r²SCAN+rVV10 on r²SCAN geometries gives cleavage through a sheet of Zn on Ir sites in the (111) plane of Ir in Fm-3m (3.91 Zn per nm² or 1 per 4 primitive cells of the plane, neutral cell, cut between atomic planes 2.22 Å apart) (remark: not checked against measurements) a change in the rigid work of separation per Zn atom (from the pure crystal's) of -0.24 eV, a peak traction (in rigid separation, estimated at r2SCAN's peak opening) of 42.6 GPa and a relative change in the peak traction (from the pure crystal's, estimated at r2SCAN's peak opening) of -5.6 %.